crystal; symmetry; system; method; remark; result
4H-SiC; -; V(C) defect, C site with quasi-cubic stacking, spin magnetic moments of 1 μB in the +1 charge state and 0 μB in the 0 charge state, with the 0 state in a metastable atomic configuration; HISS + one-dimensional multiphonon theory with HSE06 coupling; "a lower electronic state was found; from an extrapolated curve; other routes probably dominate; such values missed their lab check badly, and real capture can be far faster"; direct multiphonon capture cross-section at 300 K (electron capture at charge +1) 2.5e-18 cm²
beta-Ga₂O₃; C2/m; Cᵢ defect, total magnetization (μB): 1 for q = +3, 0 for q = +2, metastable minimum for q = +2; HSE06 + one-dimensional multiphonon theory; "one charge is never the lowest (negative U); a lower electronic state was found; one vibration describes it poorly; the host also self-traps holes; other routes probably dominate; the repulsion is overstated; such values missed their lab check badly, and real capture can be far faster"; "direct multiphonon capture cross-section at 300 K (hole capture at charge +2) 3e-24 cm²; direct multiphonon capture cross-section at 450 K (hole capture at charge +2) 4.2e-23 cm²; direct multiphonon capture coefficient at 300 K (hole capture at charge +2) 1.8e-17 cm³/s; activation energy of the capture cross-section near 300 K (hole capture at charge +2) 0.19 eV"